{"compound": "ordered Cs0.5K0.5PdSe2", "space_group": "C2221", "method": "r2SCAN+rVV10", "mean atomic volume [Å3/atom]": 29}